Calculated properties

According to r2SCAN meta-GGA, rhombohedral Sr2Ir3Rh in R-3m, No. 166 has a N(E) within ~0.4 eV of EF of 0.936 states/eV per atom.
At the DFT-LDA level, orthorhombic Hf2TiVTa4Ge4 in Amm2, No. 38 shows a N(E) within ~0.4 eV of EF of 0.574 states/eV per atom.
According to HISS, Zn substituting for Cu (Zn_Cu) in cubic NbPtCu4 in F-43m, No. 216 (on 1 of 16 sublattice sites) has a N(E) within ~0.4 eV of EF of 0.325 states/eV per atom.
At the r2SCAN+D3(BJ) level, BaSrCaRuO6 in F-43m (remark: not the ground state) shows a N(E) within ~0.4 eV of EF of 0.323 states/eV per atom, a spin polarization P close to the Fermi level of 96.83 % and a maximum local spin moment of 1.202 μ_B.